At the r²SCAN+rVV10 shifted to the HSE06 gap level, C$_{18}$H$_{14}$Cl$_4$N$_2$O$_6$ (P$\bar{1}$) shows a zero-frequency electronic refractive index of 1.81, an optical dielectric constant of 3.28, a real part of the complex refractive index at 589 nm of 1.87, a static electronic birefringence of 0.377, a Δn at 589 nm of 0.436 and an Abbe number (ν$_d$) of 18.

At the r2SCAN level, Cm$_6$TeO$_{12}$ (R$\bar{3}$) shows an energy above the hull (EAH) of 0.0 meV atom⁻¹, an atomisation energy per atom of 6.22 eV/atom, a crystal density of 10.54 g/cc, a net magnetic moment of 0.00 μB per formula unit and a ΔE$_f$ with SOC of -3.086 eV/atom.

At the r2SCAN level, PrSc(BO3)2 (R-3) shows an electron effective mass for density of states calculations of 3.1 m₀, an effective density of states for electrons at room temperature of 1.4e+20 cm^-3, an energy distance from the lowest conduction band to the next of 0.36 eV, a hole effective mass of 1.9 m₀, a m*$_{DOS}$,h of 4.1 m₀ and a N$_V$ (300 K) of 2.1e+20 cm^-3.

At the r2SCAN level, Mg$_2$IrAl (P6$_3$/mmc) shows an unscreened free-electron (Drude) plasma energy of 5.17 eV, a lowest of the three principal unscreened plasma energies of 4.18 eV, a lowest volume plasmon energy E$_p$ of 4.17 eV, a photon-energy span of the clear window above the plasmon of 0.00 eV, a solar energy absorption of an opaque layer of 41 % and a luminous transmittance of a 10 nm thick film of 30 %.

According to r2SCAN, MgZr$_3$N (Pm$\bar{3}$m) has a modulus of rigidity (G) of 69.7 GPa, a Young's modulus (Y) of 178 GPa, a Poisson's ratio (μ) of 0.28, a crystal density of 5.62 g/cc, a modulus of hydrostatic compression of 133 GPa and an A$_U$ of 0.00.

At the r²SCAN+U level, Mn$_3$TeO$_8$ (P1) shows a m$_e$* at 6° from [1$\bar{1}$0] of 1.5 m₀, a m$_e$* at 10° from [11$\bar{1}$] of 3.1 m₀ and a m$_e$* at 10° from [111] of 30 m₀.

According to r2SCAN, Cu7Zn3 (C2/m) has an imaginary part of the interband dielectric function at 3 eV of 8.9 and an imaginary part of the interband dielectric function at 5 eV of 5.9.

According to r2SCAN, sodalite-type strontium sulfoaluminate (I$\bar{4}$3m) has an E$_f$ of -3.10 eV/atom.

According to r²SCAN+U shifted to the HSE06 gap, Li2YUF8 (I-4) has an E$_{onset}$ (direct absorption, α = 1/μm) of 3.29 eV, a computed optical absorption onset relative to E$_g$ of 0.09 eV, an E$_{onset}$ (direct absorption, α = 10/μm) of 3.92 eV, a direct-transition absorption coefficient α(589 nm) of 0.00 per μm and an ideal solar cell efficiency η (thickness L = 0.5 μm, direct absorption) of 1.2 %.

At the r²SCAN+rVV10 shifted to the HSE06 gap level, germanium diiodide (P6$_3$mc) shows a computed optical absorption onset relative to E$_g$ of 0.23 eV, an E$_{onset}$ (direct absorption, α = 10/μm) of 3.06 eV, a direct-transition absorption coefficient α(589 nm) of 0.00 per μm and an ideal solar cell efficiency η (thickness L = 0.5 μm, direct absorption) of 7.4 %.

At the r2SCAN level, La$_2$TiIr$_3$P$_4$ (P$\bar{4}$m2) shows a volume-normalised absorption cross-section of a small spherical particle in water over 400–700 nm of 13 μm²/μm³ and a volume-normalised absorption cross-section of a small spherical particle in water over 700–1350 nm of 7.0 μm²/μm³.

At the r2SCAN level, TiFeNi$_6$ (P4/mmm) shows a R at λ = 450 nm of 66 %, a R at λ = 550 nm of 69 %, a R at λ = 633 nm of 68 % and a R at λ = 650 nm of 68 %.